Calculated properties

* vacant oxygen site near the boundary between amorphous SiO2 and the (010) face of β-phase Ga2O3, d = 5.8 Å from interface 1 into a-SiO2, local coordination 2 × Si: HISS (remark: one site in one model; includes a wider rearrangement of the stack; not converged with the cell's size; the same calculation in HSE06 missed its lab check) defect effective U parameter centered on charge state +1 -1.18 eV
* a 5-layer stack of MoSe2 in AbA BcB AbA BcB CaC stacking, sites lettered from the bottom, anions in capitals: DFT (LDA) (remark: not checked against measurements) lattice constant a (taken from the isolated layer and kept fixed) 3.244 Å, electrostatic potential step Δφ across the slab (vacuum above minus below) -139.0 mV, P_2D (out of plane, positive upward) -1.231 pC/m
* antiferrodistortive strontium titanate, Co-for-Ti substitution (Co(Ti)), charge +1, spin 1, about C1 symmetry, nucleus: O with 1 Co at 1.85 Å, 1 Ti at 2.14 Å and 4 Sr at 2.69 to 2.76 Å, 1.85 Å from the atom with the most spin: DD-PBE0 on HSE06 geometries (remark: a lower, rearranged state exists; some of the distortion may be the host's own) Fermi contact hyperfine coupling a_iso of ¹⁷O -3.15 MHz, anisotropic ¹⁷O hyperfine coupling constant b (A∥ = a + 2b) 8.29 MHz, ¹⁷O nuclear quadrupole coupling e²Qq/h -10.2 MHz, Voronoi spin population of the atom -0.076 electrons
* AlSb (F-43m) with Te on 1.56% of the Sb sites (2.7×10²⁰ cm⁻³), periodic array of neutral dopants, at the undoped r2SCAN+rVV10 lattice, no spin-orbit coupling: DFT-r2SCAN (remark: not checked against measurements) folding-corrected band slope dE/dk at the Fermi surface relative to the undoped band's 0.99, spectral weight of the band crossing EF after unfolding 92 %, fraction of the band's weight on tellurium at the Fermi surface 3.1 %, fraction of the band on the replaced host atom prior to doping, at the Fermi surface 0.9 %
* Si2Cl6 adsorbed on GaN(0001), with OH on three in four of the top Ga atoms and H2O on the rest, coverage 0.95 per nm², intact: r²SCAN+rVV10 (remark: partly dissociated, with a bond stretched by over 18%; the slab has an unscreened polarization field; the surface is metastable, as it has a lower form; at best metastable, as a reacted form is lower in r2SCAN+rVV10; a bond of the surface opens) adsorbate net charge from Bader analysis 0.09 e, E_vac(after adsorption) − E_vac(before adsorption) 1.25 eV
* clean GaAs(110) surface, O atom (bonded to C) of intact adsorbed CO, coverage 0.74 × 10¹⁴ cm⁻²: PBEsol ΔSCF on r²SCAN+rVV10 geometries (remark: not checked against measurements; less sure, as electrons probably drifted into a level that the hole pulls down) chemical shift ΔEb of the oxygen 1s binding energy relative to oxygen bonded to carbon in CO vapour -3.70 eV
* HCOOH* dissociation to COOH* and H* on Ir(111) with 1.9 preadsorbed methylcyclopentadienyl groups per nm², cell cross-section 1.61 nm^2: r²SCAN+rVV10//rev-vdW-DF2 (remark: the same calculation in rev-vdW-DF2 missed its lab check on clean surfaces' barriers) forward activation barrier from the adsorbed reactant 0.32 eV, Ea,rev (from separately adsorbed products) 1.31 eV
* a-InGaZnO4 obtained at a quenching rate of 3 K ps⁻¹, O atom (neighbours Ga at 1.87 Å (which has 4 O), In at 2.15 Å (6 O), In at 2.16 Å (4 O); 2.44 Å from the defect) at interstitial H (charge -1; as H on metal; nearest metals Ga at 1.8 Å, In at 1.9 Å, Ga at 2.6 Å, In at 2.8 Å and Zn at 3.5 Å): LAK on r²SCAN geometries (remark: such values missed their lab check; a learned potential made the glass; usually not the lowest form at this charge; includes a lasting rearrangement of the glass) C_Q (e²qQ/h) of ¹⁷O 3.36 MHz, asymmetry ηQ of the quadrupole coupling tensor 0.77
* reaction Ti(N(CH3)2)2Cl2* + SiCl3* → Ti(N(CH3)2)2Cl* + SiCl4* on Si/Ti-terminated C54-TiSi2(131) (axes a < b < c): harmonic transition-state theory on optB88-vdW//rev-vdW-DF2 (remark: the same calculation in rev-vdW-DF2 missed its lab check on barriers; close to its periodic image, so may depend on the cell's size; only an estimate, as no saddle converged; further bonds break past the saddle) common logarithm of the rate constant of the forward reaction in s⁻¹ per site, at 200 °C and unit coverages -2.0, common logarithm of the rate constant of the forward reaction in s⁻¹ per site, at 300 °C and unit coverages 0.9, common logarithm of the rate constant of the forward reaction in s⁻¹ per site, at 400 °C and unit coverages 3.0, base-10 logarithm of the per-site reverse rate constant in s⁻¹ at 300 °C and unit coverages 13.1
* palladium silicide (Pd2Si) (P-62m, hexagonal), Sb diffusion via vacancies, Pd sublattice, paired with V_Pd, rich limits at the elemental references or the onset of spontaneous vacancy formation, other compounds not considered: RPBE on r²SCAN geometries (remark: the same calculation in r2SCAN missed its lab check; the whole cell distorts, so it may depend on the cell's size; an upper bound; diffusion in real samples may be far faster) activation energy for diffusion including vacancy formation in the palladium-rich limit 2.22 eV, activation energy for diffusion including vacancy formation in the silicon-rich limit 1.23 eV
* ordered Mg0.25Zn0.75Se (P-43m, cubic), O at an interstitial site (O(i)), ordered structure, atoms exchanged with the bulk elements: r²SCAN with HSE06 band edges (remark: a lower state may be missing; not checked against measurements) E_form (EF at midgap) -0.35 eV, q minimizing the formation energy E_f(q) at EF = Eg/2 above the VBM 0.00 e
* otherwise H-covered Ge(110), band of the Ge-P stretch of PH2 bonded to Ge (one mode per cell) at the reacting site after the step PH3(g) → PH2* + H* (at two bonded surface atoms (bare Ge and bare Ge)), 1.4 nm² cell: r²SCAN+rVV10 (remark: not checked against measurements; the product may have lower forms) infrared intensity per cell for polarization perpendicular to the surface 1.0 km/mol
* a bilayer of WSSe (S-W-Se from the bottom) on WSSe (Se-W-S from the bottom) in AbA BcB stacking, under a vertical pressure of 2 GPa, sites lettered from the bottom, anions in capitals: rev-vdW-DF2 (remark: not checked against measurements) E_VBM − E_vac (top side) -4.638 eV, E_CBM − E_vac (top side) -3.702 eV
* amorphous Ga-Zn oxide (Ga:Zn = 5:1), Ga atom (bonded to 4 O; 3.01 Å from the defect) at an O vacancy with one H 3.9 Å away (charge -1; as H on metal; the missing O was bonded to 2 Ga and 2 Zn; the metals nearest to the vacant site are Ga at 1.4 Å, Ga at 1.7 Å, Ga at 2.1 Å, Ga at 3.0 Å and Ga at 3.6 Å): HSE06 on r²SCAN geometries (remark: such values missed their lab check; a learned potential made the glass; metals trap two of the electrons) nuclear quadrupole coupling constant C_Q of ⁷¹Ga -12.2 MHz
* low-cristobalite SiO2(101) carrying 4.9 single (Q³) SiOH groups per 100 Å², reaction O-SiH(NMe2)2* + OH → O-SiH(NMe2)(NMeCH2)* + H2O (hydrogen abstraction by a radical; following O-H* + SiH(NMe2)3 → O-SiH(NMe2)2* + HNMe2; the grafted Si is bonded to one O of the surface), slab area 1.63 nm² per cell: r²SCAN+rVV10 (remark: not checked against measurements) ΔE_rxn (separated reactants → separated products) -1.15 eV, net energy change for adsorption plus surface reaction, starting from separated reactants and excluding product desorption -1.93 eV, gaseous product desorption energy 0.78 eV
* 4H-silicon carbide (P6_3mc, hexagonal), complex formed by a Mg-for-Si substitution and a F-for-C substitution (Mg(Si)–F(C)), 4H polytype, charge +1, Cs symmetry, local vibrational mode: the only one, mostly of atoms other than the defect's Mg and F: DFT-r2SCAN (remark: may depend on the cell's size and k-points; may lie within the host's longitudinal optical band) kinetic energy fraction of the mode localized on the larger contributor of the 2 C neighbors at 2.05 Å from the defect Mg 0.22, lower of the kinetic energy distribution (KED) fractions for the 2 carbon atoms 2.05 Å from the defect's magnesium 0.18